Simulation summary

Crystal & Symmetry & System & experiment & Functional & Remark & Result \\
\hline
SrAgCd & Imm2 & - & - & phonons alone in PBEsol, at 300 K & - & mean free path of electrons at 300 K 8.2 nm \\
NbZn$_{2}$ & Fd-3m, no. 227 & element: Zn & - & PBEsol, harmonic & - & root-mean-square displacement of Zn along one axis at 298 K by PBEsol 0.073 Å \\
SrBe$_{3}$O$_{4}$ & P-62c, no. 190 & - & - & HSE & - & calculated least direct gap 5.72 eV \\
CsLuGeO$_{4}$ & Pna2$_{1}$, no. 33 & - & - & r²SCAN & without LO-TO splitting & highest zone-center phonon frequency 892 cm⁻¹ \\
orthorhombic AlCd2Cl5 & I222 & - & - & r²SCAN & - & electronic permittivity 3.17 \\
TiNb8Ga & R3m & - & - & r²SCAN & - & volume 17.6 Å³ per atom \\
Y$_{3}$Hg$_{5}$ & P-62m, no. 189 & - & - & r2SCAN+rVV10 & - & formation energy -0.51 eV per atom \\
cubic CaSiF6 & Fm-3m & - & - & r²SCAN & - & net magnetic moment 0.00 μB per atom \\
Li2Mg2O3 & R-3m & - & - & HSE & - & calculated least direct gap 6.66 eV; density 3.04 g/cm³ \\
CsRbSeO4 & P3m1 & - & - & r²SCAN & - & density 4.09 g/cm³; energy above competing phases 14 meV/atom; cohesive energy 3.73 eV/atom \\
Zr$_{5}$ZnSb$_{3}$ & P6$_{3}$/mcm, no. 193 & - & - & r2SCAN, from the optical spectrum & - & plasma energy of the free electrons 2.57 eV \\
MgPd$_{6}$BBi & P4$_{2}$/mmc, no. 131 & - & - & r²SCAN & - & net magnetic moment 0.00 μB per atom \\
Rb$_{4}$Ba$_{5}$W$_{7}$O$_{28}$ & P2, no. 3 & - & - & r²SCAN & - & density 5.55 g/cm³; energy above competing phases 37 meV/atom; cohesive energy 6.05 eV/atom \\
La$_{2}$CI & P6$_{3}$/mmc, no. 194 & - & - & GGA-PBEsol & - & resistivity at 300 K of a square wire 8 nm wide 48.8 μΩ cm \\
WSeBr$_{4}$ & Cc, no. 9 & - & - & r²SCAN & - & net magnetic moment 0.00 μB per atom \\
CeSbN & P4/nmm & - & - & phonons alone in r2SCAN, at 300 K & - & mean free path of electrons at 300 K in r2SCAN 10.4 nm \\
LiPdH$_{3}$ & Pm-3m, no. 221 & - & - & r²SCAN & - & volume 8.4 Å³ per atom \\
Na$_{2}$BiSbS$_{4}$ & P2/m, no. 10 & - & - & r²SCAN & - & electronic permittivity 8.16; lowest optical vibration at Γ -63 cm⁻¹; highest vibration at Γ, with the longitudinal shift 281 cm⁻¹ \\
CsCuIn$_{2}$S$_{4}$ & I-4m2, no. 119 & - & - & the Wannier-Mott model (on r2SCAN's masses and permittivity) & - & radius of the exciton by the Wannier-Mott model 20.1 Å; binding energy of the exciton by the Wannier-Mott model 0.060 eV \\
PdBeSi & F-43m, no. 216 & - & - & r²SCAN & - & density 5.61 g/cm³; energy above competing phases 195 meV/atom; cohesive energy 4.39 eV/atom; states at Fermi level 0.35 per eV per atom \\
orthorhombic Ca$_{2}$Si & - & - & band gap 0.9 eV (298 K, from conductivity slope or optical absorption edge, not stated which) & HSE & - & calculated band gap 0.73 eV \\
ZrTaTe$_{6}$ & P-1, no. 2 & - & - & r2SCAN+rVV10 & - & highest plasma frequency of any direction 6.94 eV; mean plasma frequency within the layers 5.12 eV \\
Ag$_{2}$HgF$_{4}$ & Pbam, no. 55 & - & - & r2SCAN+rVV10 & - & volume 14.7 Å³ per atom \\
Zr$_{3}$Ti$_{2}$Si$_{3}$B & P6$_{3}$/mcm, no. 193 & - & - & r²SCAN & - & density 5.33 g/cm³; cohesive energy 6.06 eV/atom; states at Fermi level 0.745 per eV per atom \\